DFT results

Formula; Space group; System; Functional; Remark; Smallest-magnitude principal value of the ⁶³Cu hyperfine tensor [MHz]; Middle-magnitude principal ⁶³Cu HFCC [MHz]; Largest-magnitude principal ⁶³Cu HFCC [MHz]; ⁶³Cu Fermi contact term due to core polarisation [MHz]
monoclinic HfO2; P2_1/c; Sn_Hf-Cu_i, charge 0, spin 1/2, about C1 symmetry, nucleus: Cu with 3 O at 1.97 to 2.03 Å, 1 Sn at 2.45 Å and 2 Hf at 2.75 Å, part of the defect, 2.45 Å from the atom with the most spin; HSE06 hybrid DFT; "transition-metal guests' couplings missed their lab check; this charge is never the stable one; much of the isotropic part may be the PAW potential's error; the orbital term is left out, and may be large"; 189; 228; 307; -9.75
wurtzite ZnO; P63mc; Cu on Zn's site next to Ga on Zn's site, charge +1, spin 1/2, about C1 symmetry, nucleus: Cu with 4 O at 1.91 to 2.20 Å, part of the defect and with the most spin; HSE06 hybrid DFT; "transition-metal guests' couplings missed their lab check; much of the isotropic part may be the PAW potential's error; the orbital term is left out, and may be large"; -8.17; 106; -819; -242